We ran optB86b-vdW on AlBiO₃ (space group Cm) and found that its formation energy is -2.26 eV per atom.
We ran r2SCAN on LuPbO₂Cl (space group P2₁/m) and found that its calculated band gap is 3.59 eV.